Computed values

At the r²SCAN level, LaScGa3 in Cmcm shows an average Bader volume of La of 23.2 Å³, an average Bader volume of Sc of 13.7 Å³ and an average Bader volume of Ga of 25.1 Å³.

According to r²SCAN, Sr5Ga2Ge in I4/mcm has an average Bader volume of Sr of 25.0 Å³, an average Bader volume of Ga of 42.5 Å³ and an average Bader volume of Ge of 62.3 Å³.

According to r2SCAN+U, KSrFeCmO6 in F-43m has an average Bader volume of K of 16.0 Å³, an average Bader volume of Sr of 16.8 Å³, an average Bader volume of Fe of 7.0 Å³, a mean Bader volume per curium atom of 13.5 Å³ and an average Bader volume of O of 13.2 Å³.

At the r2SCAN+rVV10 level, CsZnCl3 in C2/m shows an average Bader volume of Cs of 37.4 Å³, an average Bader volume of Zn of 12.5 Å³ and an average Bader volume of Cl of 33.1 Å³.

At the r²SCAN level, Ni4Pd5 in Immm shows an average Bader volume of Ni of 11.0 Å³ and an average Bader volume of Pd of 15.1 Å³.

At the r²SCAN level, Rb3LaSb2O8 in P-3m1 shows an average Bader volume of Rb of 26.0 Å³, an average Bader volume of La of 18.6 Å³, an average Bader volume of Sb of 13.3 Å³ and an average Bader volume of O of 19.1 Å³.

According to r²SCAN, Sr2Pd2Cu in Immm has an average Bader volume of Sr of 19.9 Å³, an average Bader volume of Pd of 27.1 Å³ and an average Bader volume of Cu of 21.7 Å³.

According to r2SCAN+rVV10, Rb2SnTe2 in Cmc21 has an average Bader volume of Rb of 30.3 Å³, an average Bader volume of Sn of 35.4 Å³ and an average Bader volume of Te of 55.4 Å³.

At the r²SCAN level, NbPdBi in I4/mmm shows an average Bader volume of Nb of 15.7 Å³, an average Bader volume of Pd of 19.8 Å³ and an average Bader volume of Bi of 25.6 Å³.

At the r²SCAN level, Fr2Hg2F7 in C2/m shows an average Bader volume of Fr of 38.8 Å³, an average Bader volume of Hg of 17.5 Å³ and an average Bader volume of F of 16.2 Å³.

At the r²SCAN level, Zn3WN4 in I-42m shows an average Bader volume of Zn of 10.6 Å³, an average Bader volume of W of 11.6 Å³ and an average Bader volume of N of 13.4 Å³.

At the r2SCAN+rVV10 level, RbAg2As3Se6 in P21/c shows an average Bader volume of Rb of 28.9 Å³, an average Bader volume of Ag of 21.7 Å³, an average Bader volume of As of 22.2 Å³ and an average Bader volume of Se of 30.8 Å³.

According to r²SCAN, KLiPbF6 in P-31c has an average Bader volume of K of 20.7 Å³, an average Bader volume of Li of 3.0 Å³, an average Bader volume of Pb of 13.2 Å³ and an average Bader volume of F of 17.1 Å³.

According to r²SCAN, PtCuZnAl in F-43m has an average Bader volume of Pt of 24.1 Å³, an average Bader volume of Cu of 13.2 Å³, an average Bader volume of Zn of 10.9 Å³ and an average Bader volume of Al of 6.1 Å³.

According to r²SCAN, Ca2Mg6Zn3 in P-62m has an average Bader volume of Ca of 16.9 Å³, an average Bader volume of Mg of 15.1 Å³ and an average Bader volume of Zn of 47.1 Å³.

At the r²SCAN level, ScAlGe in Pnma shows an average Bader volume of Sc of 12.1 Å³, an average Bader volume of Al of 12.1 Å³ and an average Bader volume of Ge of 29.2 Å³.

At the r2SCAN+U level, In3UBr7 in P1 shows an average Bader volume of In of 32.6 Å³, an average Bader volume of U of 20.6 Å³ and an average Bader volume of Br of 38.2 Å³.

At the r²SCAN level, ilmenite-type MgGeO3 in R-3 shows an average Bader volume of Mg of 4.6 Å³, an average Bader volume of Ge of 6.2 Å³ and an average Bader volume of O of 12.6 Å³.

At the r2SCAN+U level, CsFeBP3O11 in Pnma shows an average Bader volume of Cs of 37.0 Å³, an average Bader volume of Fe of 7.4 Å³, an average Bader volume of B of 1.1 Å³, an average Bader volume of P of 2.8 Å³ and an average Bader volume of O of 15.8 Å³.

At the r2SCAN+rVV10 level, CsCuZrTe2S in Cmcm shows an average Bader volume of Cs of 35.2 Å³, an average Bader volume of Cu of 13.9 Å³, an average Bader volume of Zr of 14.3 Å³, an average Bader volume of Te of 40.6 Å³ and an average Bader volume of S of 26.1 Å³.

According to r²SCAN, Li3SrMnN3 in R-3 has an average Bader volume of Li of 3.1 Å³, an average Bader volume of Sr of 16.9 Å³, an average Bader volume of Mn of 10.8 Å³ and an average Bader volume of N of 18.6 Å³.

At the r2SCAN+rVV10 level, Rb2AcNpTe4 in P2/m shows an average Bader volume of Rb of 30.3 Å³, an average Bader volume of Ac of 27.5 Å³, an average Bader volume of Np of 24.8 Å³ and an average Bader volume of Te of 53.6 Å³.

At the r2SCAN+rVV10 level, K2RaSnTe4 in I-42m shows an average Bader volume of K of 22.3 Å³, an average Bader volume of Ra of 33.8 Å³, an average Bader volume of Sn of 25.0 Å³ and an average Bader volume of Te of 49.7 Å³.

According to r²SCAN, MgZnSi in F-43m has an average Bader volume of Mg of 6.3 Å³, an average Bader volume of Zn of 18.6 Å³ and an average Bader volume of Si of 30.8 Å³.